Calculated properties

formula  case  theory  remark  result
Si(100)-(2×1), with one H on each dimer atom  band of the symmetric C-H stretch of CH3 bonded to C (6 modes per cell) at the reacting site after the step Si-H* + Hf(NEt2)4 → Si-Hf(NEt2)3* + HNEt2, 1.2 nm² cell  PBEsol  the product may have lower forms  mean length of the stretching bonds 1.104 Å
thermal ALD of TiAl on Al-terminated γ-TiAl(110) from TiCpCl3, then Al(CH3CH(CH2)CH3)3  doses: 10 Pa for 2 s then 100 Pa for 10 s, with 5 s purges  a mean-field microkinetic model on rev-vdW-DF2 (worse than guessing on published processes)  this model missed its lab check; the model has no sink for the precursor's carbon, so any that stays limits growth; saturation is unsure, as dense layers rebuild the surface; no growth of TiAl, with solid TiC favoured; that may be false, as this functional puts deposition too far uphill  net Al growth per cycle (100 °C) 0.00 atoms/nm²; net Ti growth per cycle (100 °C) 0.00 atoms/nm²; net Al growth per cycle (300 °C) 0.00 atoms/nm²; net Ti growth per cycle (300 °C) 0.00 atoms/nm²
gas-phase formation of SiHI2CH3 and CH4 from SiHI(CH3)2 and HI by protonolysis  -  r2SCAN-D4//ωB97X-D3(BJ)  the same calculation in ωB97M-V missed its lab check on activation energies  activation enthalpy at 298 K (from separated reactants, singlet path) 137.4 kJ/mol
gaseous Cu(acac)(NMe3)  name: (acetylacetonato)(trimethylamine)copper  r2SCAN-D4//ωB97X-D3(BJ)  not checked against measurements; the double hybrid and the other functionals disagree  vertical ionization energy 6.37 eV; adiabatic ionization energy 6.00 eV
ordered In0.5Ga0.5As  As knock-on, zinc blende, CuAu-type order, NN shell 2 Ga + 2 In, N = 144 atoms, 0 K, recoil direction d = [-1, 0.89, 0.53] at 12° to the nearest bond, impact parameter 0.5 Å w.r.t. the Ga atom 2.4 Å ahead, one trajectory, E_recoil = 10.9 eV  r2SCAN molecular dynamics  -  closest Ga-In approach in the cell 2.56 Å; closest In-In approach in the cell 3.44 Å
gaseous SnMe2Cl2  name: dichlorodimethyltin  G0W0@ωB97X-D3(BJ)//ωB97X-D3(BJ)  not checked against measurements  binding energy of occupied level 2 (counted from the highest, with levels of like energy grouped) 11.4 eV; binding energy of occupied level 3 (counted from the highest, with levels of like energy grouped) 11.6 eV; binding energy of occupied level 4 (counted from the highest, with levels of like energy grouped) 12.4 eV; binding energy of occupied level 5 (counted from the highest, with levels of like energy grouped) 12.8 eV; binding energy of occupied level 6 (counted from the highest, with levels of like energy grouped) 15.0 eV; binding energy of occupied level 7 (counted from the highest, with levels of like energy grouped) 16.3 eV
α-germanium  substitutional C next to substitutional N (C_Ge–N_Ge), at the measured lattice, charge 0, spin 1/2, about C3v symmetry, nucleus: Ge with 1 C at 1.99 Å and 3 Ge at 2.47 to 2.50 Å, 1.99 Å from the atom with the most spin, mean of 3 alike  r2SCAN on HSE06 geometries  -  net spin on the atom (in its Voronoi cell) -0.015 electrons
O_3≡Si• dangling-bond centre near the interface of nitrided SiO2 on Si0.75Ge0.25(110) strained to Si  6.1 Å into the amorphous SiO2 from interface 1, total charge 0, reaction: Si• + HF → Si-F + H  HSE06  one path at one site in one model; the released atom ends up bonded, not free; the reactants have a lower arrangement; not checked against measurements  forward barrier 0.93 eV; reaction energy (final less initial state) -1.68 eV